Within DFT-HSE06, the (001) BaO12Sc2Se4 surface (space group P-1) (top layer half a layer of BaSc, then 2 O, from the bulk band edges) is found to have an ionization potential of 6.49 eV.